{"compound": "dried amorphous SiO2, with strained, exposed Si and 1.4 free OH per nm²", "system": "reaction O-H* + InMe3 → O-InMe2* + CH4 (first ligand exchange), 1.45 nm² cell", "method": "r2SCAN+rVV10", "remark": "not checked against measurements; one patch of a glass that a learned potential made", "reaction energy (from the separated reactants to the separated products) [eV]": -1.72, "reaction energy (from the separated reactants to the adsorbed products, before desorption) [eV]": -1.88, "desorption energy of the gaseous product [eV]": 0.16}
{"compound": "dissociation of adsorbed CH3OH into adsorbed CH2OH and H on Ir(211) with 1.6 preadsorbed Cp ligands per nm²", "system": "lateral cell area: 1.82 nm²", "method": "rev-vdW-DF2", "remark": "not checked against measurements", "reaction energy (each species adsorbed separately) [eV]": -0.74}
{"compound": "otherwise clean germanium (001)-(2×1) surface", "system": "reaction CH3* + H* → CH4(g) (recombinative desorption) at facing atoms of two dimer rows (Ge-CH3 and Sn-H), lateral cell area of 2.56 nm²", "method": "RPBE//r2SCAN+rVV10", "remark": "not checked against measurements", "reaction energy (to the separated products) [eV]": -0.46, "reaction energy (to the adsorbed products, before desorption) [eV]": -0.30, "desorption energy of the gaseous product [eV]": -0.17}
{"compound": "reaction Sc(N(CH3)2)2* → Sc(CH3NCH2)(N(CH3)2)* + H* on Sc/Si-terminated ScSi(010) (axes c < a < b)", "method": "rev-vdW-DF2", "remark": "this method puts whole depositions too far uphill", "reaction energy (each species adsorbed separately) [eV]": -0.44}
{"compound": "Si(100) 2×1 with both atoms of every dimer bearing one H", "system": "etch step (*Si)SiH3 + *Si-H → *Si-*Si + SiH4(g), where the two that stay were already bonded before the step (SiH4 leaving, with a neighbour's H; once the site has reacted with 2 H2), A = 1.18 nm² per surface cell", "method": "HSE06-D3(BJ)//r2SCAN+rVV10", "remark": "not checked against measurements; the atom is taken from another neighbour than the equation's", "reaction energy (to the separated products, at the best site found) [eV]": 1.81}
{"compound": "fluorinated bixbyite In2O3(111), F areal density 3.4 × 10¹⁴ cm⁻²", "system": "ligand transfer F* + AlH(CH3)2 → H* + AlF(CH3)2, which hands H to a top In atom (originally bonded to 3 O and 3 F), A = 1.78 nm² per surface cell", "method": "r2SCAN+rVV10", "remark": "not checked against measurements", "reaction energy (from the separated reactants to the separated products) [eV]": -0.29, "reaction energy (from the separated reactants to the adsorbed products, before desorption) [eV]": -1.74, "desorption energy of the gaseous product [eV]": 1.45}
{"compound": "reaction H2O* + O* → 2 OH* on Ru(10-15) precovered with 8.9 O per nm²", "system": "lateral cell area: 1.35 nm²", "method": "optB88-vdW//rev-vdW-DF2", "remark": "not checked against measurements; the layer rearranges into a higher form than its reference, and a lower one may exist; the search may have missed a lower arrangement of the layer", "reaction energy (each species adsorbed separately) [eV]": -0.10}
{"compound": "reaction HCOOH* → HCO* + OH* on Rh(111) precovered with 1.9 (MeCp) per nm²", "system": "lateral cell area: 1.57 nm²", "method": "rev-vdW-DF2", "remark": "not checked against measurements", "reaction energy (each species adsorbed separately) [eV]": -0.20}
{"compound": "cyclo[CH2CH2CH2CH2CH2CH]* → cyclo[CH2CH2CH2CH2CHCH]* + H* on Pt(111)", "method": "RPBE//rev-vdW-DF2", "remark": "not checked against measurements", "reaction energy (each species adsorbed separately) [eV]": -0.14}
{"compound": "reaction ZrCp2Cl2* + H* → ZrCp2Cl* + HCl* on Si-terminated ZrSi2(021) (axes c < a < b)", "method": "optB88-vdW//rev-vdW-DF2", "remark": "this method puts whole depositions too far uphill", "reaction energy (each species adsorbed separately) [eV]": 1.71}
{"compound": "otherwise bare InP(110)", "system": "reaction SiH3* → SiH2* + H* (decomposition of an adsorbed fragment; the group's H moves to a surface P atom that is three or more bonds from its site, and its Si atom bonds to a surface In atom that is two bonds from its site) at two bonded surface atoms (In-SiH3 and P-H), lateral cell area of 1.47 nm²", "method": "r2SCAN+rVV10", "remark": "not checked against measurements", "reaction energy [eV]": 0.62, "reaction energy (to the product, at the best site found) [eV]": 0.31}
{"compound": "OSG (SiCOH) with a Si-CH2-Si to Si-O-Si ratio of 1:3 (Si32C16O48H32 cell)", "system": "reaction Si-C + CH3OH → Si-OCH3 + H-C of one molecule with one Si-C bond, at one 1.86 Å Si–C linkage selected for a low-energy saddle point, target Si bonded to 3 O and 1 C, leaving C to 2 H and 2 Si, with Si–C–X angles of 110°, 110° and 112°", "method": "r2SCAN on r2SCAN+rVV10 geometries", "remark": "the same calculation in r2SCAN+rVV10 missed its lab check on reaction energies; the glass is a bond-switching model", "reaction energy (from the free gas and the empty glass, negative if favourable) [eV]": -0.58}
{"compound": "splitting of chemisorbed CH3CH2CH2 into adsorbed CH3CHCH2 and a hydrogen adatom on Al-terminated Ni2Al3(10-11)", "method": "optB88-vdW//rev-vdW-DF2", "remark": "not checked against measurements", "reaction energy (each species adsorbed separately) [eV]": -0.25}
{"compound": "pristine GaAs(110)", "system": "etch step *AsH + HBr(g) → Br (on 1 Ga) + *AsH-H (HBr splitting its H-Br bond; once the site has reacted with 1 HBr), 1.35 nm² slab model", "method": "r2SCAN+rVV10", "remark": "not checked against measurements", "reaction energy (from the separated reactants to the product) [eV]": -0.60}
{"compound": "reaction Cu(hfac)2* + H* → Cu(hfac)* + Hhfac* on Al/Cu-terminated η2-CuAl(001) (axes b < c < a)", "system": "Hhfac: hexafluoroacetylacetone (enol), hfac: hexafluoroacetylacetonate", "method": "r2SCAN+rVV10//rev-vdW-DF2", "remark": "this method puts whole depositions too far uphill", "reaction energy (each species adsorbed separately) [eV]": -1.18}
{"compound": "amorphous Si:H at 10 at.% H concentration (cell composition H12Si108)", "system": "reaction Si-H + CH3OH → Si-OCH3 + H2 of one molecule with one Si-H bond, at one representative 1.5 Å bond, attacked Si with bond lengths Si–H 1.50 Å and Si–Si 2.33, 2.35 and 2.48 Å, leaving H bonded to 1 Si", "method": "PBE0-D3(BJ) on r2SCAN+rVV10 geometries", "remark": "the same calculation in r2SCAN+rVV10 missed its lab check on reaction energies; a learned potential made the glass; some cells of the glass have a lower form", "reaction energy (from the free gas and the empty glass, with the by-product removed to the gas, negative if favourable) [eV]": -0.05}
{"compound": "reaction Ta(NH2)Cp(CO)3* → Ta(NH2)Cp(CO)2* + CO* on N-terminated ε-TaN(10-11)", "method": "optB88-vdW//rev-vdW-DF2", "remark": "this method puts whole depositions too far uphill", "reaction energy (each species adsorbed separately) [eV]": -1.41}
{"compound": "reaction Co(EtCp)2* → Co(EtCp)* + (EtCp)* on Co/Si-terminated CoSi2(110)", "method": "RPBE//rev-vdW-DF2", "remark": "this method puts whole depositions too far uphill", "reaction energy (each species adsorbed separately) [eV]": -0.97}
{"compound": "hydroxylated monoclinic ZrO2(-111), with 4.5 bridging OH per nm²", "system": "reaction O-H* + Zr(MeCp)2Me(OMe) → O-Zr(MeCp)2(OMe)* + CH4 (first ligand exchange), 1.33 nm² cell", "method": "rev-vdW-DF2//r2SCAN+rVV10", "remark": "not checked against measurements", "reaction energy (from the separated reactants to the separated products) [eV]": -2.48, "reaction energy (from the separated reactants to the separated products, at the best site found) [eV]": -2.71, "reaction energy (from the separated reactants to the adsorbed products, before desorption) [eV]": -2.73, "desorption energy of the gaseous product [eV]": 0.26}
{"compound": "the reaction Mo((CH3)3CN)2* → Mo(CH3C(CH2)(CH3)N)((CH3)3CN)* + H* on Si-terminated Mo5Si3(110)", "method": "optB88-vdW//rev-vdW-DF2", "remark": "this method puts whole depositions too far uphill", "reaction energy (each species adsorbed separately) [eV]": -0.54}
{"compound": "dissociation step *Al(CH3)3 → *Al(CH3)2 + *CH3 on the (110) facet of RuAl terminated by both Al and Ru", "method": "rev-vdW-DF2", "remark": "this method puts whole depositions too far uphill", "reaction energy (each species adsorbed separately) [eV]": -0.37}
{"compound": "adsorbate-free Ta(110)", "system": "reaction SiH2Cl* → SiH2* + Cl* (further dissociation; following SiH2Cl2 → SiH2Cl* + Cl*; the grafted Si is bonded to three Ta of the surface), lateral cell area of 1.23 nm²", "method": "r2SCAN+rVV10", "remark": "not checked against measurements; its electronic state is in doubt", "reaction energy [eV]": -1.33}
{"compound": "amorphous-phase InGaZnO4", "system": "reaction Zn-O + H2 → Zn-H + H-O of one molecule with one Zn-O bond, one site chosen for a low-lying TS, bond length 1.97 Å, attacked Zn neighbors: 4 O, leaving O neighbors: 2 Zn + 2 In, angles to the bond: 84°, 113°, 166°", "method": "rev-vdW-DF2 on r2SCAN+rVV10 geometries", "remark": "the same calculation in r2SCAN+rVV10 missed its lab check on reaction energies; a learned potential made the glass; other bonds change too; the search is unsure in glasses with a metal; reducing the cations instead may be far more favourable", "reaction energy (from the free gas and the empty glass, negative if favourable) [eV]": 0.15}
{"compound": "reaction SiH4* + Cl* -> SiH3* + HCl* on silicon-terminated TaSi2(10-12) precovered with 9.2 Cl/nm²", "system": "lateral cell area: 1.53 nm²", "method": "optB88-vdW//rev-vdW-DF2", "remark": "not checked against measurements; the surface itself rearranges; an adsorbed state may be short-lived; the layer rearranges into a higher form than its reference, and a lower one may exist; the layer has a lower arrangement that the search missed; may include a further rebuilding of the surface; the layer is metastable", "reaction energy (each species adsorbed separately) [eV]": 0.99}
{"compound": "SiH3CH3* → CH3* + SiH3* on the (100) face of CoSi, Co/Si-terminated, with 8.5 Cl nm⁻² preadsorbed", "system": "lateral cell area: 1.17 nm²", "method": "rev-vdW-DF2", "remark": "not checked against measurements; the surface itself rearranges", "reaction energy (each species adsorbed separately) [eV]": 1.28}
{"compound": "GaF3(01-12) with an extra GaF3 formula unit", "system": "ligand transfer F* + Hhfac → hfac* + HF, which hands hfac to the added Ga atom (originally bonded to 6 F), A = 2.01 nm² per surface cell", "method": "RPBE//r2SCAN+rVV10", "remark": "not checked against measurements; a surface atom is also pulled from its site", "reaction energy (from the most strongly bound state found to the separated products) [eV]": 0.66}
{"compound": "decomposition of surface-bound cyclo[CH(SiI2)CHCHCHCH] to surface cyclopentadienyl and surface SiI2 on Ti5Si3(0001) terminated by both Si and Ti", "method": "optB88-vdW//rev-vdW-DF2", "remark": "not checked against measurements; the surface itself rearranges; the program warned about an electronic state", "reaction energy (each species adsorbed separately) [eV]": -1.48}
{"compound": "adsorbate-free W(110)", "system": "reaction NMe2* → MeN=CH2* + H* (ligand's decomposition on a metal; following HNMe2 → NMe2* + H), lateral cell area of 1.13 nm²", "method": "RPBE//r2SCAN+rVV10", "remark": "not checked against measurements", "reaction energy [eV]": -0.72, "reaction energy (to the product, at the best site found) [eV]": -0.82}
{"compound": "reaction Hf(CH3O)(MeCp)2(CH3)* + H* → Hf(CH3O)(MeCp)2* + CH4* on Si-terminated HfSi(210) (axes b < c < a)", "method": "r2SCAN+rVV10//rev-vdW-DF2", "remark": "this method puts whole depositions too far uphill", "reaction energy (each species adsorbed separately) [eV]": -0.87}
{"compound": "clean GaN(10-10)", "system": "reaction Si2H6(g) → SiH3* + SiH3* (dissociative adsorption; SiH3 goes to the Ga atom and SiH3 to the N atom) at two bonded surface atoms (bare Ga and bare N), 1.32 nm² cell", "method": "rev-vdW-DF2//r2SCAN+rVV10", "remark": "not checked against measurements", "reaction energy (from the separated reactants to the product) [eV]": -2.62}
{"compound": "Si2H6* dissociation to 2 SiH3* on the Si termination of NbSi2(10-12), precovered with 6.5 Br per nm²", "system": "lateral cell area: 1.53 nm²", "method": "RPBE//rev-vdW-DF2", "remark": "not checked against measurements; the surface itself rearranges; an adsorbed state may be short-lived", "reaction energy (each species adsorbed separately) [eV]": 0.65}
{"compound": "amorphous GeSe", "system": "reaction Ge-Ge + NH3 → Ge-NH2 + H-Ge of one molecule with one Ge-Ge bond, mean over 3 typical bonds", "method": "r2SCAN on r2SCAN+rVV10 geometries", "remark": "the same calculation in r2SCAN+rVV10 missed its lab check on reaction energies; a learned potential made the glass; many such bonds gave no path; at some sites the attacked bond doesn't fully break; at some sites it includes a lasting rearrangement of the glass", "reaction energy (from the free gas and the empty glass, negative if favourable) [eV]": 1.99}